{"formula": "low-density non-crystalline InGaZnO4 (mass density 4.75 g/cm³)", "case": "Ga atom (bonded to 4 O at 1.81 to 1.89 Å) (the 4th highest in coupling of 4 such), defect-free, quenched sample 8", "xc": "LAK on r2SCAN geometries", "remark": "such values missed their lab check; a learned potential made the glass", "C_Q(⁷¹Ga) [MHz]": -13.9}